Computed values

crystal; symmetry; method; result
YTa2Co9; R-3m; r²SCAN; mean atomic volume 13.1 Å³/atom
LuHS; P-6m2; r²SCAN; "hole effective mass m_h* in the (001) plane 0.17 m0; hole eff. mass (c direction) 0.98 m0"
Sr2Zn(SeO3)3; P-1; r²SCAN; mean atomic volume 15.1 Å³/atom
Ca3Mg4Ga4; Immm; r²SCAN; "Ga 4s electron count per atom (filled states) 1.6; DOS-weighted average of E − E_F over occupied Ga 4s states -6.02 eV; Ga 4p electron count per atom (filled states) 3.4; DOS-weighted average of E − E_F over occupied Ga 4p states -1.60 eV"